First-principles data

1. rhombohedral CsBe2UF8 (cesium beryllium uranium fluoride) [R32, rhombohedral]: r2SCAN+U E(VB) − E(VB−1) in the spin channel of the valence-band maximum 0.00 eV
2. triclinic YMn2S4 (yttrium manganese sulfide) [P-1, triclinic]: r2SCAN meta-GGA E(VB) − E(VB−1) in the spin channel of the valence-band maximum 0.00 eV
3. monoclinic Li3La2NpS6 (lithium lanthanum neptunium sulfide) [C2/m, monoclinic]: r2SCAN meta-GGA E(VB) − E(VB−1) in the spin channel of the valence-band maximum 0.00 eV
4. LiUI4Cl2 [C2]: r2SCAN+rVV10 E(VB) − E(VB−1) in the spin channel of the valence-band maximum 0.15 eV
5. trigonal RbKPaBr6 (rubidium potassium protactinium bromide) [P-31c, trigonal]: r2SCAN+rVV10 E(VB) − E(VB−1) in the spin channel of the valence-band maximum 0.00 eV, splitting between the highest spin-up and highest spin-down valence states 2.39 eV
6. monoclinic Rb2Ho2PaSe6 (rubidium holmium protactinium selenide) [C2/m, monoclinic]: r2SCAN+rVV10 E(VB) − E(VB−1) in the spin channel of the valence-band maximum 1.79 eV, splitting between the highest spin-up and highest spin-down valence states 1.70 eV
7. GaCrIrO6 [P42nm]: r2SCAN+U E(VB) − E(VB−1) in the spin channel of the valence-band maximum 0.07 eV
8. orthorhombic MgInMoO4 (magnesium indium molybdenum oxide) [Imma, orthorhombic]: r2SCAN+U E(VB) − E(VB−1) in the spin channel of the valence-band maximum 0.00 eV
9. Mg30FeSnO32 [P4/mmm]: r2SCAN+U E(VB) − E(VB−1) in the spin channel of the valence-band maximum 0.08 eV
10. trigonal TlPbFeF6 (thallium lead iron fluoride) [P3, trigonal]: r2SCAN+U E(VB) − E(VB−1) in the spin channel of the valence-band maximum 0.07 eV
11. monoclinic Tl3TcBr7 (thallium technetium bromide) [Cm, monoclinic]: r2SCAN+rVV10 E(VB) − E(VB−1) in the spin channel of the valence-band maximum 0.04 eV
12. Co2Te3O8 [C2/c]: r2SCAN+U E(VB) − E(VB−1) in the spin channel of the valence-band maximum 0.00 eV
13. triclinic RbAg2FeF8 (rubidium silver iron fluoride) [P-1, triclinic]: r2SCAN+U E(VB) − E(VB−1) in the spin channel of the valence-band maximum 0.06 eV
14. rhombohedral Rb2U3IrO12 (rubidium uranium iridium oxide) [R-3m, rhombohedral]: r2SCAN meta-GGA E(VB) − E(VB−1) in the spin channel of the valence-band maximum 0.04 eV
15. monoclinic Na2CeNpTe4 (sodium cerium neptunium telluride) [P2/m, monoclinic]: r2SCAN+rVV10 E(VB) − E(VB−1) in the spin channel of the valence-band maximum 0.08 eV, splitting between the highest spin-up and highest spin-down valence states 0.91 eV
16. monoclinic AcCoAsO6 [C2, monoclinic]: r2SCAN+U E(VB) − E(VB−1) in the spin channel of the valence-band maximum 0.19 eV
17. CrNb2O6 [P42/mnm]: r2SCAN+U E(VB) − E(VB−1) in the spin channel of the valence-band maximum 0.00 eV
18. Fr2NaEuCl6 [Fm-3m]: r2SCAN+rVV10 E(VB) − E(VB−1) in the spin channel of the valence-band maximum 0.00 eV, splitting between the highest spin-up and highest spin-down valence states 0.24 eV
19. monoclinic PbCuCoF6 (lead copper cobalt fluoride) [C2/c, monoclinic]: r2SCAN+U E(VB) − E(VB−1) in the spin channel of the valence-band maximum 0.00 eV
20. monoclinic AgHf(BO3)2 [C2/c, monoclinic]: r2SCAN meta-GGA E(VB) − E(VB−1) in the spin channel of the valence-band maximum 0.00 eV
21. tetragonal YbBi2O4Cl [P4/mmm, tetragonal]: r2SCAN meta-GGA E(VB) − E(VB−1) in the spin channel of the valence-band maximum 0.04 eV
22. monoclinic CaCo3(P2O7)2 [P2_1/c, monoclinic]: r2SCAN+U E(VB) − E(VB−1) in the spin channel of the valence-band maximum 0.10 eV
23. triclinic MgW4O12 (magnesium tungsten oxide) [P1, triclinic]: r2SCAN+U E(VB) − E(VB−1) in the spin channel of the valence-band maximum 0.16 eV
24. rhombohedral LiGdSeS [R3m, rhombohedral]: r2SCAN meta-GGA E(VB) − E(VB−1) in the spin channel of the valence-band maximum 0.00 eV
25. cubic K2AgFeF6 (potassium silver iron fluoride) [Fm-3m, cubic]: r2SCAN+U E(VB) − E(VB−1) in the spin channel of the valence-band maximum 0.24 eV
26. monoclinic CsCrSnS4 (cesium chromium tin sulfide) [Pm, monoclinic]: r2SCAN+rVV10 E(VB) − E(VB−1) in the spin channel of the valence-band maximum 0.02 eV
27. rhombohedral BiMgSc2O6 (bismuth magnesium scandium oxide) [R3, rhombohedral]: r2SCAN meta-GGA E(VB) − E(VB−1) in the spin channel of the valence-band maximum 1.27 eV
28. monoclinic Co3Mn(PO4)4 [Pm, monoclinic]: r2SCAN+U E(VB) − E(VB−1) in the spin channel of the valence-band maximum 0.51 eV
29. trigonal Ba3CoRu2O9 (barium cobalt ruthenium oxide) [P-3m1, trigonal]: r2SCAN+U E(VB) − E(VB−1) in the spin channel of the valence-band maximum 0.00 eV
30. monoclinic Ba2Cr2Ti4O13 (barium chromium titanium oxide) [C2/m, monoclinic]: r2SCAN+U E(VB) − E(VB−1) in the spin channel of the valence-band maximum 0.00 eV
31. trigonal Nb3Br7Cl [P3m1, trigonal]: r2SCAN+rVV10 E(VB) − E(VB−1) in the spin channel of the valence-band maximum 0.70 eV
32. tetragonal C16H8O10V2 [I4_122, tetragonal]: r2SCAN+rVV10 E(VB) − E(VB−1) in the spin channel of the valence-band maximum 0.00 eV